First-principles data

At the r²SCAN level, B on Si's site next to Cl on C's site in 4H-SiC (space group P63mc) (4H polytype, charge +2, on the Si site with 4 C at 1.88 to 1.89 Å and the C site with 4 Si at 1.88 to 1.90 Å) (remark: such values missed their lab check) shows an initial-state C 1s core-level binding-energy shift relative to the perfect crystal, averaged over 3 atoms 2.1 Å from the defect center of 0.86 eV, an initial-state Si 2p core-level binding-energy shift relative to the perfect crystal, averaged over 3 atoms 2.9 Å from the defect center of 1.62 eV, an initial-state Si 2p core-level binding-energy shift relative to the perfect crystal, averaged over 5 atoms 3.1 Å from the defect center of 0.71 eV, an initial-state C 1s core-level binding-energy shift relative to the perfect crystal, averaged over 4 atoms 3.3 Å from the defect center of 1.02 eV, an initial-state Si 2p core-level binding-energy shift relative to the perfect crystal, averaged over 3 atoms 3.7 Å from the defect center of 0.55 eV and a ΔE_B(C 1s) w.r.t. perfect bulk (initial-state approx., 1 atom, 4.2 Å from defect center) of 1.02 eV.